Simulation summary

## rutile-type TiO2 with 1 Al and 1 Sb substituted on the Ti sublattice per 8-formula-unit cell, lowest arrangement found, stress-free, space group Imm2
r2SCAN+rVV10 results
remark: not checked against measurements
average Ti bond length: 1.950 angstrom
shortest bond distance involving titanium: 1.859 angstrom
effective coordination number (ECoN) of Ti: 5.9
maximum displacement d_max of Ti from its ideal site: 0.14 angstrom
average Sb bond length: 1.977 angstrom
shortest bond distance involving antimony: 1.976 angstrom

## α-aluminum oxide [R-3c, rhombohedral], In(Al) center, charge +1, spin 1/2, about C1 symmetry, nucleus: Al with 6 O at 1.85 to 1.97 Å, 3.33 Å from the atom with the most spin
r2SCAN on HSE06 geometries results
remark: the sign means little, as η is near 1
aluminum-27 nuclear quadrupole coupling eQV_zz/h: -2.01 MHz

## HfO2 doped with 12.5% Ta (cation-site basis) in the polar orthorhombic Pca2_1 phase, with 3.12% cation vacancies (cation-site basis) as charge compensation, stress-free, one quasi-random Hf27Ta4O64 cell
r²SCAN results
remark: not checked against measurements
arithmetic mean of the Voigt and Reuss bulk moduli: 200 GPa
VRH shear modulus: 110 GPa

## hexagonal boron nitride, C(N) center, at the measured lattice, charge 0, spin 1/2, about D3h symmetry, nucleus: N with 3 B at 1.45 Å, 3.61 Å from the atom with the most spin, mean of 6 alike
r2SCAN on HSE06 geometries results
CQ(¹⁴N): -0.01 MHz
Voronoi atomic spin population ρ: 0.005 electrons

## m-HfO2(-111) surface with mixed hydroxylation, 2.3 bridging and 2.3 terminal OH per nm², reaction O-H* + O-Hf(OMe)3* → (O)2Hf(OMe)2* + MeOH (later ligand exchange; following O-H* + Hf(OMe)4 → O-Hf(OMe)3* + MeOH; the grafted Hf is bonded to two O of the surface), 1.31 nm² cell
r2SCAN+rVV10 results
ΔZPE‡: -0.07 eV
zero-point energy correction to the reaction energy to the separated products: -0.05 eV

## Nb5B6 [Cmmm], r2SCAN structure, axes a < c < b
r2SCAN + SOC + Boltzmann transport with a constant mean free path results
remark: the same calculation in r2SCAN missed its lab check
295 K ordinary Hall coeff. (low field, B along a, − for electrons, + for holes): -5.19 ×10⁻¹⁰ m³/C
weak-field ordinary Hall coefficient at 295 K with the magnetic field along the b axis: -2.58 ×10⁻¹⁰ m³/C
ordinary Hall resistivity per unit field ρH/B at 295 K for weak B along c (negative for electron-like conduction): -0.964 ×10⁻¹⁰ m³/C
direction-averaged ordinary low-field Hall coefficient RH at 295 K (negative for electrons): -2.91 ×10⁻¹⁰ m³/C

## β-Mn-type Mo3Al2C, r2SCAN structure
r2SCAN + Boltzmann transport with a constant mean free path results
remark: not checked against measurements
Δρ⊥/ρ0 (orbital, averaged over three axes, Bλ = 100 T·nm): 4.1 %
Δρ⊥/ρ0 (orbital, averaged over three axes, Bλ = 1000 T·nm): 100 %
orbital magnetoresistance with field parallel to current (average of three axes, B times mean free path = 100 T nm): 1.9 %
orbital magnetoresistance with field parallel to current (average of three axes, B times mean free path = 1000 T nm): 27 %

## Si [Fd-3m], intrinsic stacking fault on (111), under 2% tensile biaxial strain in the plane, repeated every 44 Å
HSE06 on r2SCAN geometries results
remark: not checked against measurements
theoretical band gap of the perfect crystal: 1.021 eV

## CH3N(CH)CH2CN(CH3)CH3(ads) on Ni(111)
RPBE//rev-vdW-DF2 results
remark: the same calculation in rev-vdW-DF2 missed its lab check
formation energy referenced to gas-phase CH4, NH3 and H2: 9.25 eV

## lone In atom on a free-standing graphene membrane with a divacancy, 4 of its perimeter carbon atoms being replaced by N
r2SCAN+rVV10 results
remark: not checked against measurements; leaving the opening costs more
barrier to cross the sheet from its landing position: 1.24 eV

## p-OSG (SiCOH) with 2 CH3 per 3 Si (cell composition Si27C18O45H54), reaction Si-O + NH3 → Si-NH2 + H-O of one molecule with one Si-O bond, at one 1.63 Å bond picked for a low product, with the attacked Si bonded to 3 O and 1 C, and the leaving O to 2 Si at an angle of 138° to the bond
r2SCAN on r2SCAN+rVV10 geometries results
remark: not checked against measurements; the glass is a bond-switching model
reactant complex energy with respect to the isolated molecule and the empty glass: -0.22 eV

## substitutional Sb at a site 2.2 Å below the Ti(0001) surface
r2SCAN+rVV10 on rescaled rev-vdW-DF2 geometries results
remark: the same calculation in rev-vdW-DF2 missed its lab check on pure metals; magnetic, but relaxed without spin
reaction energy of Sb-for-Ti substitution by SbH3 gas, with 3/2 H2(g) and solid Ti as by-products: -2.52 eV

## gas-phase reaction Si(OMe)3(dmp) → Si(OMe)3 + dmp, dmp: 3-dimethylaminopropyl
a collision-limit estimate on r2SCAN-D4//PBE0-D3(BJ) results
remark: not checked against measurements
upper bound on log10(k∞/s⁻¹) at 200 °C: -18.0
upper bound on log10(k∞/s⁻¹) at 300 °C: -11.1
upper bound on log10(k∞/s⁻¹) at 400 °C: -6.3

## (111)-oriented CoSi2 with a bare surface ending in the atomic planes Si, Co, Si, Al atom (bonded to O and 2 C, and to Co of the surface) of intact adsorbed AlMe2(OiPr), coverage 0.91 per nm²
RPBE ΔSCF on r2SCAN+rVV10 geometries results
remark: its lab check passed, but had no case like this; its calibration, in a metal, may not carry over; at best metastable, as a reacted form is lower
Fermi-referenced Al 2p3/2 XPS binding energy calibrated to a single measured peak: 72.55 eV

## cubic platinum (Pt) [Fm-3m, cubic], N(i) center, most stable site, N next to 4 Pt
r²SCAN results
remark: run without spin, though r2SCAN would give the crystal moments
smallest ħω of the three localized N modes in a rigid host lattice: 83 meV
energy quantum of the second-highest of the three localised nitrogen vibrations with the host held fixed: 83 meV
energy of the highest of the three local vibrational modes of N in a frozen host lattice: 83 meV

## bixbyite yttria, Ru(Y) center, on the 8a site with 6 O neighbours at a mean 2.28 Å
DD-RSH-CAM results
remark: less sure for a partly filled d or f shell; the carriers may be the host's own; a charge may not be stable; the host's gap may be too wide
(−/2−) charge transition level above the VBM: 5.81 eV
(−/2−) charge transition level below the CBM: 1.27 eV
(2−/3−) charge transition level above the VBM: 6.56 eV
(2−/3−) charge transition level below the CBM: 0.52 eV

## O-vacancy defect in low-density a-InGaZnO4 (5.53 g cm⁻³), 168-atom sample no. 2
r²SCAN results
remark: a learned potential made the glass; not checked against measurements
Em (long-range, from the deepest site), q = +2: 1.66 eV

## otherwise clean Si(111)-2×2 with adatoms, reaction H* + H* → H2(g) (recombinative desorption) at an adatom and the nearest rest atom (Ge-H and Ge-H), 1.54 nm² cell
r2SCAN+rVV10 results
remark: not checked against measurements
overall reaction energy, products separated: 0.83 eV
surface reaction energy excluding product desorption: 1.12 eV

## aqueous cleavage of the Ge-S bond of Ge(OH)3-SGeH3 (a cluster model of sulfur-passivated germanium) by acid hydrolysis with H3O⁺, 3 further explicit waters, etchant at 1 mol/L, an alternative to the lowest path found, associative path
ωB97M-V/C-PCM//B3LYP-D4 results
remark: this method missed its lab check; probably too high, as the hydronium must stay beside the bond
ΔG‡ at 25 °C (maximum rise in G from the reactants or any prior minimum): 102.7 kJ/mol

## Mo(HBr)NBr adsorbed on Mo/N-terminated β-Mo2N(001)
rev-vdW-DF2 results
remark: some starts fell apart, so it may be short-lived
q_Bader(ads): -0.82 e
adsorption-induced work function change at a coverage of one adsorbate per 1.08 nm²: -0.32 eV
harmonic ν_max of the adsorbate: 2047 1/cm

## gaseous PO⁺, singlet, cation of: phosphorus monoxide
ωB97X-D3(BJ) results
Hirshfeld atomic charge of P: 1.06 e
Hirshfeld atomic charge of O: -0.06 e

## layered hexagonal GaN with Ge donors on 12.5% of the cation sublattice and compensating metal-site vacancies on 4.17% of it, flat layers imposed, stress-free, one quasi-random Ga40Ge6N48 cell
r2SCAN+rVV10 results
Ga effective coordination number: 3.6
average bond length of Ga: 1.934 angstrom
Ge effective coordination number: 3.9
average bond length of Ge: 1.886 angstrom
N effective coordination number: 3.5
average bond length of N: 1.928 angstrom

## adsorbed MoOBr4 on the Mo–Si-terminated t-MoSi2(110) surface (t = tetragonal)
detailed balance with unit sticking on rev-vdW-DF2 results
remark: this method missed its lab check on binding energies
log10(k_des/s⁻¹) at 200 °C: -40.6
log10(k_des/s⁻¹) at 300 °C: -30.5
log10(k_des/s⁻¹) at 400 °C: -23.3

## a-In–Ga–Zn–O with cation ratio In:Ga:Zn = 10:1:1, O atom (bonded to 3 In and 1 Zn; 2.75 Å from the defect) at an O vacancy holding one H (charge +1; as H on metal; the missing O was bonded to 3 In and 1 Zn; nearest metals In at 2.1 Å, In at 2.2 Å, Zn at 2.4 Å, In at 2.8 Å and In at 3.4 Å)
HSE06 on r2SCAN geometries results
remark: such values missed their lab check; a learned potential made the glass
¹⁷O quadrupole coupling constant (C_Q): 2.01 MHz

## reaction of Al(CH3)2Cl with HCOOH to form Al(HCOO)(CH3)Cl and CH4 in the gas phase
ωB97M-V//ωB97X-D3(BJ) results
ΔrH(298 K): -202.4 kJ/mol
reaction Gibbs energy ΔrG at 100 °C and 1 bar: -185.1 kJ/mol
reaction Gibbs energy ΔrG at 200 °C and 1 bar: -180.8 kJ/mol
reaction Gibbs energy ΔrG at 300 °C and 1 bar: -176.6 kJ/mol
reaction Gibbs energy ΔrG at 400 °C and 1 bar: -172.4 kJ/mol

## gaseous PhCOOH, name: benzoic acid
ωB97X-D3(BJ) results
shortest C–O bond length: 1.208 angstrom
greatest internuclear distance among the carbon–oxygen bonds: 1.354 angstrom
r(O–H): 0.970 angstrom
shortest carbon–carbon bond length: 1.393 angstrom
greatest internuclear distance between two C atoms bonded to each other: 1.494 angstrom
r(C–H): 1.093 angstrom

## antipolar orthorhombic Hf0.5Zr0.5O2 (Pbca) with 3.12 cat.% Gd, 3.12 cat.% Ga and charge-compensating oxygen vacancies (1.56% of O sites), stress-free, one quasi-random Hf15Zr15GdGaO63 cell
DFT-LDA results
remark: not checked against measurements
min(apc, bpc, cpc): 4.977 angstrom
intermediate edge length of the pseudocubic cell: 5.030 angstrom
longest pseudocubic lattice parameter: 5.190 angstrom

## bare Ru(0001) slab, reaction Si(OH)(OtBu)3 → Si(OtBu)3* + OH* (Si(OH)(OtBu)3 = tris(tert-butoxy)(hydroxy)silane), 1.01 nm² cell
r2SCAN+rVV10 results
remark: crowded by its periodic images
Bader charge of the reacting Si atom at the transition state: 3.06 e
Bader charge of the reacting O atom at the transition state: -1.38 e

## hydrogen interstitial defect in amorphous In-Ga-Zn oxide of metal composition In:Ga:Zn = 2:1:2, 161-atom sample no. 2, Fermi level at the conduction band minimum, against ½H2
HSE06 (relaxed in HSE06) results
remark: a learned potential made the glass; the activation energy is too high, to judge by measurements
combined formation (lowest) and long-range migration energy, E_f + Eb, in the +1 charge state: 0.20 eV

## TiN(111), with a full layer of O in the places of the next N, and H on one O in three, C atom (bonded to 3 H and Al; one of 2 alike) of intact adsorbed AlMe2Cl, coverage 1.08 per nm²
PBEsol ΔSCF on r2SCAN+rVV10 geometries results
remark: its lab check passed, but had no case like this; an idealized termination; the hole is probably overscreened in this small cell
Fermi-referenced C 1s XPS binding energy calibrated to a single measured peak: 283.81 eV

## RuAl(110) bearing 4.0 Cl per nm² on the terrace, etch step *AlCl + *Cl → AlCl2(g) (the Al is an adatom, and takes Cl from the terrace), 1.00 nm² cell
transition-state theory on r2SCAN+rVV10 results
remark: not checked against measurements; r2SCAN+rVV10's magnetism here may be an artefact; the products lie above the transition state
log10 of the barrier-crossing rate constant in s⁻¹ at 25 °C: 6.5
log10 of the barrier-crossing rate constant in s⁻¹ at 250 °C: 9.4
log10 of the barrier-crossing rate constant in s⁻¹ at 600 °C: 10.9

## amorphous In-Ga-Zn oxide (In:Ga:Zn = 1:1:2), In atom (bonded to 6 O; 3.75 Å from the defect) at an O vacancy holding two H (charge +2; as one H on metal and a hydroxyl; the missing O was bonded to 1 In and 3 Zn; nearest metals Zn at 2.0 Å, Zn at 2.0 Å, In at 2.1 Å, Zn at 2.4 Å and Zn at 3.6 Å)
LAK on r2SCAN geometries results
remark: such values missed their lab check, which had only other elements; a learned potential made the glass
¹¹⁵In quadrupolar coupling constant C_Q: -273 MHz